Computed values

In-Ga-Zn oxide (amorphous, 1:4:1 metal atomic ratio), In atom (with a share of the trapped electrons; neighbours O at 2.23, 2.24, 2.28, 2.36 and 2.45 Å; nearest metal Zn at 2.61 Å; 3.31 Å from the defect) at interstitial H (charge -1; as a hydroxyl; nearest metals Ga at 2.3 Å, Ga at 2.5 Å, Ga at 2.5 Å, Ga at 2.9 Å and In at 3.3 Å) by r²SCAN ΔSCF (remark: not checked against measurements; a learned potential made the glass; metals trap two of the electrons, and in HSE06 such forms are almost never as stable as charge +1; includes a lasting rearrangement of the glass; without the cell's charged background, about 0.2 eV higher per unit of positive charge) => core-electron binding energy shift ΔCEBE of In 3d from the In mean in the defect-free film -0.74 eV
amorphous InGaZnO₄ with an amorphous SiO₂ overlayer, In atom (bonded to 5 O at 2.06 to 2.31 Å; 2.4 Å from the defect's centre; 4.5 Å into the amorphous InGaZnO4 from the interface) at C on O's site with added H (charge +7; 4.5 Å into the amorphous InGaZnO4 from the interface) in a stack by HSE06 ΔSCF (remark: atoms' shifts narrowly missed their lab check; one small model of the interface; includes a wider rearrangement of the stack; an unsure alignment; atoms move off their sites) => In 3d binding energy shift relative to the average inside the defect-free amorphous InGaZnO₄ 1.09 eV
amorphous In-Zn oxide (In:Zn = 2:1), In atom (with a share of the trapped electrons; neighbours O at 2.11, 2.17, 2.20, 2.27 and 2.34 Å; nearest metal In at 2.87 Å; 2.09 Å from the defect) at an O vacancy (charge 0; the missing O was bonded to 3 In; nearest metals In at 1.7 Å, In at 2.1 Å, In at 3.4 Å, In at 3.6 Å and In at 3.8 Å) by HSE06 ΔSCF on r²SCAN geometries (remark: not checked against measurements; a learned potential made the glass; it may ionize in a larger cell) => core-electron binding energy shift ΔCEBE of In 3d from the In mean in the defect-free film -0.71 eV
In-Ga-O in the amorphous phase (In:Ga at. ratio 1:2), In atom (with a share of the trapped electrons; neighbours O at 2.08, 2.23, 2.41 and 2.51 Å; nearest metal Ga at 2.69 Å; 1.58 Å from the defect) at an O vacancy holding one H (charge -1; as H on metal; the missing O was bonded to 1 In and 2 Ga; nearest metals Ga at 1.5 Å, In at 1.6 Å, Ga at 2.3 Å, Ga at 3.3 Å and In at 3.4 Å) by r²SCAN ΔSCF (remark: not checked against measurements; a learned potential made the glass; metals trap two of the electrons, and in HSE06 such forms are almost never as stable as charge +1; without the cell's charged background, about 0.2 eV higher per unit of positive charge) => core-electron binding energy shift ΔCEBE of In 3d from the In mean in the defect-free film -0.31 eV
In-Zn-O in the amorphous phase (In:Zn at. ratio 1:1), In atom (neighbours O at 2.12, 2.25, 2.26, 2.30 and 2.33 Å; H at 1.79 Å; nearest metal In at 3.15 Å; 1.79 Å from the defect) at interstitial H (charge -1; as H on metal; nearest metals In at 1.8 Å, Zn at 2.6 Å, In at 3.1 Å, Zn at 3.1 Å and Zn at 3.1 Å) by r²SCAN ΔSCF (remark: not checked against measurements; a learned potential made the glass; usually not the lowest form at this charge; without the cell's charged background, about 0.2 eV higher per unit of positive charge) => core-electron binding energy shift ΔCEBE of In 3d from the In mean in the defect-free film -0.34 eV
amorphous In-Ga-Zn oxide (In:Ga:Zn = 2:1:3), In atom (neighbours O at 2.08, 2.21, 2.24 and 2.27 Å; H at 1.79 Å; nearest metal In at 3.31 Å; 1.79 Å from the defect) at an O vacancy holding one H (charge +1; as H on metal; the missing O was bonded to 3 In and 1 Zn; nearest metals In at 2.0 Å, Zn at 2.3 Å, In at 2.4 Å, In at 2.5 Å and Zn at 2.8 Å) by r²SCAN ΔSCF (remark: not checked against measurements; a learned potential made the glass; without the cell's charged background, about 0.2 eV higher per unit of positive charge) => core-electron binding energy shift ΔCEBE of In 3d from the In mean in the defect-free film 0.38 eV
amorphous InGa₃Zn₂O₈ with an amorphous HfO₂ overlayer, In atom (bonded to 3 O at 2.04 to 2.13 Å and 1 N at 2.31 Å; bonded to the added N; 5.9 Å into the amorphous InGa3Zn2O8 from the other interface) at an O vacancy with added N (charge +1; 6.7 Å into the amorphous InGa3Zn2O8 from the interface) in a stack by HSE06 ΔSCF (remark: atoms' shifts narrowly missed their lab check; one small model of the interface; includes a wider rearrangement of the stack) => In 3d BE shift vs. the same atom without the defect 0.09 eV
In-Ga-Zn oxide (amorphous, 3:2:1 metal atomic ratio), In atom (with a share of the trapped electrons; neighbours O at 2.13, 2.14, 2.35, 2.37 and 2.48 Å; nearest metal In at 2.98 Å; 5.54 Å from the defect) at interstitial H (charge -1; as a hydroxyl; nearest metals Ga at 2.5 Å, Ga at 2.6 Å, Ga at 2.6 Å, In at 2.8 Å and In at 2.8 Å) by LAK ΔSCF on r²SCAN geometries (remark: not checked against measurements; a learned potential made the glass; it may ionize in a larger cell; metals trap two of the electrons, and in HSE06 such forms are almost never as stable as charge +1; includes a lasting rearrangement of the glass; without the cell's charged background, about 0.2 eV higher per unit of positive charge) => core-electron binding energy shift ΔCEBE of In 3d from the In mean in the defect-free film -0.51 eV
In-Ga-Zn oxide (amorphous, 2:1:1 metal atomic ratio), In atom (with a share of the trapped electrons; neighbours O at 2.11, 2.18, 2.24, 2.33 and 2.38 Å; nearest metal Ga at 2.65 Å; 1.95 Å from the defect) at an O vacancy with one H 2.9 Å away (charge -1; as H on metal; the missing O was bonded to 2 In, 1 Ga and 1 Zn; the metals nearest to the vacant site are Ga at 1.6 Å, In at 1.9 Å, Zn at 2.3 Å, In at 2.3 Å and Zn at 3.0 Å) by HSE06 ΔSCF on r²SCAN geometries (remark: not checked against measurements; a learned potential made the glass; it may ionize in a larger cell; metals trap two of the electrons, and in HSE06 such forms are almost never as stable as charge +1; without the cell's charged background, about 0.2 eV higher per unit of positive charge) => core-electron binding energy shift ΔCEBE of In 3d from the In mean in the defect-free film -0.76 eV
In-Zn-O in the amorphous phase (In:Zn at. ratio 1:3), In atom (neighbours O at 2.09, 2.12, 2.22 and 2.31 Å; H at 1.75 Å; nearest metal In at 3.13 Å; 1.75 Å from the defect) at an O vacancy holding two H (charge +2; as one H on metal and a hydroxyl; the missing O was bonded to 3 In and 1 Zn; nearest metals Zn at 1.7 Å, In at 2.0 Å, In at 2.6 Å, In at 3.0 Å and In at 3.6 Å) by HSE06 ΔSCF on r²SCAN geometries (remark: not checked against measurements; a learned potential made the glass; without the cell's charged background, about 0.2 eV higher per unit of positive charge) => core-electron binding energy shift ΔCEBE of In 3d from the In mean in the defect-free film -0.03 eV
In-Ga-O in the amorphous phase (In:Ga at. ratio 1:1), In atom (neighbours O at 2.06, 2.10, 2.16 and 2.21 Å; H at 1.80 Å; nearest metal Ga at 3.14 Å; 1.8 Å from the defect) at an O vacancy holding two H (charge 0; as two H on metals; the missing O was bonded to 3 In and 1 Ga; nearest metals In at 1.9 Å, In at 2.1 Å, Ga at 2.4 Å, In at 2.5 Å and In at 3.9 Å) by r²SCAN ΔSCF (remark: not checked against measurements; a learned potential made the glass) => core-electron binding energy shift ΔCEBE of In 3d from the In mean in the defect-free film -0.19 eV
amorphous In-Ga-Zn oxide (In:Ga:Zn = 1:2:1), In atom (neighbours O at 2.06, 2.09, 2.20 and 2.28 Å; H at 1.78 Å; nearest metal Ga at 3.04 Å; 1.78 Å from the defect) at an O vacancy with one H 3.9 Å away (charge -1; as H on metal; the missing O was bonded to 1 In and 2 Ga; the metals nearest to the vacant site are In at 1.4 Å, Ga at 1.7 Å, Zn at 2.2 Å, Ga at 2.8 Å and Zn at 3.6 Å) by LAK ΔSCF on r²SCAN geometries (remark: not checked against measurements; a learned potential made the glass; metals trap two of the electrons, and in HSE06 such forms are almost never as stable as charge +1; without the cell's charged background, about 0.2 eV higher per unit of positive charge) => core-electron binding energy shift ΔCEBE of In 3d from the In mean in the defect-free film 0.01 eV
In-Ga-O in the amorphous phase (In:Ga at. ratio 1:5), In atom (neighbours O at 2.03, 2.13, 2.21, 2.24, 2.36 and 2.43 Å; nearest metal Ga at 3.07 Å), undefected host, quenched structure no. 8 by HSE06 ΔSCF on r²SCAN geometries (remark: not checked against measurements; a learned potential made the glass) => core-electron binding energy shift ΔCEBE of In 3d from the In mean in the defect-free film 0.29 eV
amorphous In-Ga oxide (In:Ga = 2:1), In atom (with a share of the trapped electrons; neighbours O at 2.09, 2.11, 2.14 and 2.45 Å; nearest metal In at 2.81 Å; 3.11 Å from the defect) at interstitial H (charge -1; as a hydroxyl; nearest metals Ga at 2.4 Å, In at 2.6 Å, Ga at 2.8 Å, In at 3.0 Å and In at 3.1 Å) by HSE06 ΔSCF on r²SCAN geometries (remark: not checked against measurements; a learned potential made the glass; metals trap two of the electrons, and in HSE06 such forms are almost never as stable as charge +1; without the cell's charged background, about 0.2 eV higher per unit of positive charge) => core-electron binding energy shift ΔCEBE of In 3d from the In mean in the defect-free film -0.32 eV
amorphous In-Ga-Zn oxide (In:Ga:Zn = 3:1:1), nearest metal to an H on metal at an O vacancy holding two H (charge 0) by LAK ΔSCF on r²SCAN geometries (remark: not checked against measurements; a learned potential made the glass; some sites aren't minima in HSE06) => average In 3d chemical shift at 6 indium sites from the mean indium binding energy in the defect-free film 0.11 eV, lowest In 3d binding energy shift among 6 In sites with respect to the In average in the defect-free film -0.51 eV, highest In 3d core-level shift among 6 In sites, relative to the mean In 3d binding energy of the defect-free film 0.53 eV, In 3d XPS BE shift variability between sites where the probed atom is In (1 SD, n = 6) 0.39 eV
In₂O₃ (amorphous), In atom (with a share of the trapped electrons; neighbours O at 2.15, 2.17 and 2.31 Å; nearest metal In at 2.99 Å; 1.66 Å from the defect) at an O vacancy with one H 2.5 Å away (charge -1; as H on metal; the missing O was bonded to 3 In; the metals nearest to the vacant site are In at 1.7 Å, In at 2.0 Å, In at 2.5 Å, In at 3.3 Å and In at 4.0 Å) by LAK ΔSCF on r²SCAN geometries (remark: not checked against measurements; a learned potential made the glass; it may ionize in a larger cell; metals trap two of the electrons, and in HSE06 such forms are almost never as stable as charge +1; without the cell's charged background, about 0.2 eV higher per unit of positive charge) => core-electron binding energy shift ΔCEBE of In 3d from the In mean in the defect-free film -0.33 eV